formula; case; functional; remark; energy relative to perovskite [meV per formula unit]
CdSnO₃ with the ilmenite structure; stress σ = 0; HSE06 on r²SCAN+rVV10 geometries; "not checked against measurements; the ilmenite-type cell's phonons weren't tested"; -110.3
defect-pyrochlore polymorph of BaZrO₃; stress σ = 0; PBEsol; "not checked against measurements; the defect-pyrochlore cell's phonons weren't tested"; 1437.7
PbSnO₃ with the ilmenite structure; stress σ = 0; r²SCAN+rVV10; "not checked against measurements; the ilmenite-type cell's phonons weren't tested"; -38.4
4H-SrGeO₃; stress σ = 0; r²SCAN+rVV10; "not checked against measurements; the 4H hexagonal cell's phonons weren't tested"; 105.2
defect-pyrochlore polymorph of BaTiO₃; stress σ = 0; r²SCAN+rVV10; "not checked against measurements; the defect-pyrochlore cell is probably only metastable; the defect-pyrochlore cell's phonons weren't tested"; 1857.4
defect-pyrochlore polymorph of SrCeO₃; stress σ = 0; LDA; "not checked against measurements; the defect-pyrochlore cell is probably only metastable; the defect-pyrochlore cell is partly reconstructed; the defect-pyrochlore cell's phonons weren't tested"; 302.7
defect-pyrochlore polymorph of NaNbO₃; stress σ = 0; r²SCAN+rVV10; "not checked against measurements; the defect-pyrochlore cell is probably only metastable; the defect-pyrochlore cell's phonons weren't tested"; 684.4
SmScO₃ with the ilmenite structure; stress σ = 0; LDA; "not checked against measurements; the ilmenite-type cell's phonons weren't tested"; 528.6
4H-NdLuO₃; stress σ = 0; PBEsol; "not checked against measurements; the 4H hexagonal cell is probably only metastable; the 4H hexagonal cell is partly reconstructed; the 4H hexagonal cell's phonons weren't tested"; 592.0
4H-CdZrO₃; stress σ = 0; r²SCAN+rVV10; "not checked against measurements; the 4H hexagonal cell's phonons weren't tested"; 387.8
defect-pyrochlore polymorph of BiScO₃; stress σ = 0; PBEsol; "not checked against measurements; the defect-pyrochlore cell is partly reconstructed; the defect-pyrochlore cell's phonons weren't tested"; 561.9
4H-NdInO₃; stress σ = 0; LDA; "not checked against measurements; the 4H hexagonal cell is probably only metastable; the 4H hexagonal cell's phonons weren't tested"; 586.9